| compound | system | functional | remark | result |
|---|---|---|---|---|
| AlCpI adsorbed on Al/Rh-terminated RhAl(110) | - | rev-vdW-DF2 | this method missed its lab check; some starts fell apart, so it may be short-lived | formation energy (against Al(s), CH4(g), HI(g) and H2(g)) 2.20 eV |
| one absorbed water molecule (undissociated or split into a hydroxyl pair) in an amorphous oxide with cation ratio In:Ga:Zn = 2:1:1 | at a site beside a void where it rests at charge 0 as two hydroxyls, with O bonded to In at 2.14 Å, In at 2.14 Å, and O bonded to Zn at 2.06 Å, In at 2.12 Å, Fermi level at the conduction band minimum, against water vapour | HSE06 (relaxed in HSE06) | a learned potential made the glass; not checked against measurements, and a related check on crystals missed; without dispersion; one site in one model | formation energy (charge 0) -0.85 eV |
| SiI₂CH₂CHCH₂(ads) on CoSi(100) with Co/Si termination | - | rev-vdW-DF2 | this method missed its lab check; a pose with a barely broken bond is lower; some starts fell apart, so it may be short-lived | formation energy (against CH4(g), SiH4(g), HI(g) and H2(g)) -1.50 eV |
| F interstitial in amorphous In-Ga-Zn-O (In:Ga:Zn = 2:3:1) | average over sites, Fermi energy at the conduction band bottom, with respect to ½F₂ | HSE06 (relaxed in HSE06) | a learned potential made the glass; not checked against measurements | formation energy (charge -1) -3.19 eV |
| Ti(HN(CH3)2)(N(CH3)2)(NH) adsorbed on N/Ti-terminated TiN(100) | - | r2SCAN+rVV10//rev-vdW-DF2 | the same calculation in rev-vdW-DF2 missed its lab check | formation energy (against Ti(s), CH4(g), NH3(g) and H2(g)) 1.34 eV |
| In substituting for Al near the a-Al₂O₃/a-InGaZnO₄ interface | 1.4 Å into the amorphous Al2O3 from interface 1, at a site bonded to 4 O, Fermi level at the VBM of amorphous InGaZnO4, against tetragonal In and fcc Al | r²SCAN | one site in one model; not checked against measurements | formation energy (charge 0) 3.74 eV |
| CH3CH(CH3)NCHCNC(CH2)CH3 adsorbed on Ni-terminated δ-Ni2Si(100) (axes b < a < c) | - | rev-vdW-DF2 | this method missed its lab check | formation energy (against CH4(g), NH3(g) and H2(g)) 7.10 eV |
| NH₂N on the (211) surface of iridium | - | optB88-vdW//rev-vdW-DF2 | the same calculation in rev-vdW-DF2 missed its lab check | formation energy (against NH3(g) and H2(g)) 0.47 eV |
| Mo(H₂O)N on Mo/N-terminated β-Mo₂N(001) | - | r2SCAN+rVV10//rev-vdW-DF2 | the same calculation in rev-vdW-DF2 missed its lab check | formation energy (against Mo(s), NH3(g), H2O(g) and H2(g)) 0.22 eV |
| SiHN(C(CH₃)(NCH(CH₃)₂))(CH(CH₃)₂) adsorbate on CoSi₂(111) with silicon termination | - | optB88-vdW//rev-vdW-DF2 | the same calculation in rev-vdW-DF2 missed its lab check | formation energy (against CH4(g), NH3(g), SiH4(g) and H2(g)) 4.57 eV |
| F at an interstitial site in amorphous InGaZnO₄ formed by cooling at 270 K/ps | site where it relaxes to a fluoride ion in charge state -1, F coordinated to two In atoms at 2.12 and 2.21 Å, EF at the CBM, relative to ½F₂ | r²SCAN | a learned potential made the glass; not checked against measurements; one site in one model | formation energy (charge -1) -3.42 eV |
| SiOC(CH₃)(CHC(CH₃)(O))* on Mo(321) | - | optB88-vdW//rev-vdW-DF2 | the same calculation in rev-vdW-DF2 missed its lab check | formation energy (against CH4(g), H2O(g), SiH4(g) and H2(g)) 0.84 eV |